Q: What does r²SCAN-D4//ωB97X-D3(BJ) give for the gas-phase ion-pair formation e⁻ + Ti(NH2)3(NMe2) → Ti(NH2)3⁻ + NMe2⁺ (rearranged) + e⁻ (remark: not checked against measurements; a ground state's spin is unsure)?
A: The 0 K thermochemical threshold energy is 9.32 eV.

Q: What does HSE06 on r²SCAN geometries give for an H atom (neighbours In at 1.86 Å (which has 4 O), In at 2.30 Å (5 O); nearest O at 2.61 and 2.75 Å) at an O vacancy holding one H (charge +1; as H on metal; the missing O was bonded to 3 In and 1 Zn; nearest metals In at 2.2 Å, In at 2.5 Å, Zn at 2.5 Å, In at 2.5 Å and In at 3.0 Å) in amorphous In-Ga-Zn oxide (In:Ga:Zn = 1:3:6) (remark: such values missed their lab check, which had only other elements; a learned potential made the glass)?
A: The quadrupolar coupling C_Q(²H) is 0.038 MHz and the quadrupolar asymmetry is 0.44.

Task: estimate the RPBE//rev-vdW-DF2 result for SiClOCH(CH3)2* → CH3CH(CH3)O* + SiCl* on Si/Ti-terminated Ti5Si3(0001) (remark: the program warned about an electronic state; the barrier may be too low, as DFT didn't follow the whole path).
Answer: activation barrier relative to the adsorbed reactant 0.49 eV

Task: estimate the PBEsol (partly with r²SCAN force constants) + T-matrix and Boltzmann transport result for silicon-site arsenic (As_Si) in beta-Si3N4 (1E20 defects/cm3 of charge -3, As shifted off its lattice site (interstitial-like, adjacent vacancy), no phonon scattering by carriers, direction-averaged) (remark: the same calculation in r2SCAN missed its lab check on dopants that give free carriers; this method makes the pure crystal's conductivity far too high).
Answer: phonon thermal conductivity at room temperature with the defect's mass mismatch but unchanged force constants 100 W/m-K

Q: What does DFT (r2SCAN) give for an O atom (bonded to 2 In and 2 Zn; 2.61 Å from the defect) at an O vacancy with one H 2.9 Å away (charge -1; as H on metal; the missing O was bonded to 1 In and 3 Zn; the metals nearest to the vacant site are Zn at 1.5 Å, Zn at 1.6 Å, Zn at 1.9 Å, In at 2.7 Å and In at 2.9 Å) in amorphous In-Zn-O with In:Zn = 1:2 (remark: such values missed their lab check; a learned potential made the glass; metals trap two of the electrons, and in HSE06 such forms are almost never as stable as charge +1)?
A: The nuclear quadrupole coupling constant C_Q of ¹⁷O is 1.84 MHz and the quadrupolar asymmetry is 0.77.

Q: What does r²SCAN+rVV10 give for the band of the bend of OH bonded to Si (the 2nd highest in wavenumber of 3 such; one mode per cell) at the reacting site before the step O-H* + SiMe3(NC4H8) → O-SiMe2(NC4H8)* + CH4 on amorphous SiO2 with 4.1 OH per nm² (1.5 nm² cell) (remark: such values missed their lab check in r2SCAN+rVV10; one small patch, and a learned potential made the glass)?
A: The harmonic normal-mode frequency is 921 cm-1.

Q: What does hybrid DFT (HSE06) give for Bi on Si's site in diamond cubic Si (space group Fd-3m) (charge 0, spin 1/2, about Td symmetry, nucleus: Si with 4 Si at 2.36 Å, 6.8 Å from the atom with the most spin, mean of 4 alike) (remark: the cell is far too small for this state; the isotropic part lacks core polarization)?
A: The weakest principal silicon-29 hyperfine coupling is -6.33 MHz, the ²⁹Si A-tensor principal component of second-largest magnitude is -6.33 MHz and the silicon-29 hyperfine interaction along the principal axis of strongest coupling is -6.71 MHz.

Task: estimate the hybrid DFT (HSE06) result for B on Mg's site next to Ti on Mg's site in MgO (space group Fm-3m) (charge 0, spin 3/2, about C1 symmetry, nucleus: O with 1 B at 1.54 Å and 5 Mg at 2.08 to 2.37 Å, 3.49 Å from the atom with the most spin) (remark: a state with opposed spins is lower; the ground state is unsure).
Answer: ¹⁷O principal hyperfine coupling constant (smallest in magnitude) -19.7 MHz, intermediate-magnitude principal value of the ¹⁷O hyperfine tensor -19.9 MHz, largest-magnitude principal value of the ¹⁷O hyperfine tensor -25.7 MHz and core contribution to the ¹⁷O Fermi contact term 0.93 MHz

Q: What does ωB97X-D3(BJ) give for the product complex of the gas-phase silylation RhCl3 + Si2Cl6 → Rh(SiCl3)Cl2 + SiCl4 (singlet)?
A: The Rh–Cl bond length (additional bond between the reactants) is 2.49 Å, the MBO(Rh–Cl) for the additional bond between reactants 1 and 2 is 0.39 and the q_Hirshfeld (first reactant fragment) is -0.23 e.

Task: estimate the r²SCAN-D4//ωB97X-D3(BJ) result for the gas-phase ligand exchange TaH2Cl3 + BH3 → TaH3Cl2 + BH2Cl (remark: not checked against measurements).
Answer: ΔH_rxn at 298 K 58.1 kJ/mol

Q: What does PBEsol on r²SCAN+rVV10 geometries give for a free-standing α-PbO2-type (Pbcn) GeO2(100) slab with 2 cation layers (indices in the a, b, c = 4.3, 5.3, 4.8 Å setting, adsorbate-free) (remark: not checked against measurements; the film left that phase as it relaxed, and what it became depends on the search)?
A: The slab energy in excess of the bulk crystal divided by the total area of both surfaces is 1.432 J/m^2, the ΔE vs. bulk rutile (P42/mnm) is 1233.2 meV per cation and the abs. face-to-face vacuum-level offset is 0.00 eV.

Task: estimate the r²SCAN+rVV10 on rescaled r²SCAN geometries result for P trapped at a vacancy of Si in WSi2 (space group I4/mmm) (P next to 5 W and 9 Si, including the vacancy's formation, P taken from P2 gas, removed Si referred to the pure element) (remark: not checked against measurements; vacancy energies converge slowly with the cell's size in this crystal).
Answer: energy of solution ΔE_sol (ZPE not included) -0.68 eV and heat of solution with the ZPE correction calculated in r2SCAN -0.65 eV

Task: estimate the r²SCAN+rVV10 + transition-state theory with a kT/h prefactor result for an unbroken Si-O bond near the HfO2-on-Si(001) interface (0.4 Å into the Si from interface 1, the upper (001) face of Si against HfO2, total charge 0, reaction: Si-O + H2 → Si-H + H-O) (remark: one path at one site in one model; not checked against measurements).
Answer: log₁₀ of the forward reaction rate (s⁻¹) including zero-point energy at 125 °C -14.4 and log₁₀ of the forward reaction rate (s⁻¹) including zero-point energy at 400 °C -3.0

Q: What does harmonic transition-state theory on r²SCAN+rVV10//rev-vdW-DF2 give for Mo(NH3)Cl5* → Mo(NH2)Cl5* + H* on the Mo/N-terminated β-Mo2N(001) surface (remark: the same calculation in rev-vdW-DF2 missed its lab check on barriers; may include the slab's own magnetism; the path may rise further; only an estimate, as no saddle converged)?
A: The decadic logarithm of the forward rate coefficient in s⁻¹ at 200 °C is 3.1, the decadic logarithm of the forward rate coefficient in s⁻¹ at 300 °C is 4.8, the decadic logarithm of the forward rate coefficient in s⁻¹ at 400 °C is 5.9 and the log10 of the site-normalized backward rate constant in s⁻¹ at unit coverages, 300 °C is 6.0.

Q: What does hybrid DFT (HSE06) give for the indium-niobium pair (In_Hf–Nb_Hf) in baddeleyite-type HfO2 (net spin moment: 0 μB for charge 0, 1 μB for charge -1) (remark: such values missed their lab check)?
A: The emission linewidth at 0 K for electron capture by the 0 charge state is 0.57 eV.

Q: What does PW6B95-D3(BJ)//ωB97X-D3(BJ) give for the homogeneous gas reaction in which RhCl(PF3)2 and SiH(CH3)3 swap ligands to yield RhH(PF3)2 and SiCl(CH3)3 (remark: not checked against measurements)?
A: The ΔH_rxn at 298 K is -17.4 kJ/mol.